Simulation summary

Task: estimate the PBEsol+D3 result for the (11-20) Ga4AlSb5 surface [R3m, No. 160] (film thickness 8.8 Å).
Answer: ionization potential 4.5 eV

Task: estimate the HSE06 result for the (001) marcasite FeS2 surface [Pnnm, No. 58] (film thickness 6.8 Å) (remark: doubtful: the k-mesh, or the interpolation on it, may be too coarse).
Answer: ionization potential 5.8 eV

Task: estimate the r2SCAN result for the (110) Al2PAs surface [Pmn21, No. 31] (film thickness 10.2 Å).
Answer: ionization potential 5.8 eV

Task: estimate the RPBE result for the (11-20) In2PSb surface [R3m, No. 160] (film thickness 6.6 Å).
Answer: ionization potential 4.6 eV

Task: estimate the LDA result for the (10-10) surface of PbS [P63mc] (3.6 Å film).
Answer: ionization potential 4.6 eV
When PbS (Fm-3m) is measured, the ionisation energy is 5 eV (photoemission threshold).

Task: estimate the PBE+D3(BJ) result for the (010) Ga2AlAsSb2 surface [Imm2, No. 44] (film thickness 8.6 Å).
Answer: ionization potential 4.7 eV

Task: estimate the PBE result for an isolated sheet of Sn2SSe [Pmc21, No. 26] (2L) (remark: doubtful).
Answer: ionization potential 4.6 eV

Task: estimate the HSE06@PBE result for the (001) GeSnO4 surface [P21/c, No. 14] (film thickness 10.3 Å).
Answer: ionization potential 8.6 eV

Q: What does HSE06@PBE give for a neutral S vacancy (site 1 of 3) in a sheet of Ga8Se5S3 (32-atom cell)?
A: The ionization potential is 5.9 eV.

Task: estimate the r2SCAN result for the (001) Li4PH surface [I41/a, No. 88] (film thickness 6.0 Å).
Answer: ionization potential 3.5 eV

Task: estimate the r2SCAN result for the (100) HfO2 surface [P42/nmc, No. 137] (film thickness 8.9 Å).
Answer: ionization potential 5.3 eV

Q: What does HSE06@PBE give for the (110) thortveitite-type In2Si2O7 surface (film thickness 5.2 Å)?
A: The ionization potential is 8.7 eV.

Q: What does PBE give for the (001) Ge-III surface (10.5 Å layer with hydrogen surface passivation)?
A: The ionization potential is 5.1 eV.

Q: What does PBE give for the (11-20) Mg2CdZnO4 surface [P3m1, No. 156] (film thickness 5.1 Å)?
A: The ionization potential is 5.5 eV.

Q: What does PBE give for the (11-20) CdZn3O4 surface [P3m1, No. 156] (film thickness 8.4 Å)?
A: The ionization potential is 5.9 eV.

Task: estimate the PBEsol result for the (100) orthorhombic LaInO3 surface (film thickness 5.9 Å).
Answer: ionization potential 5.4 eV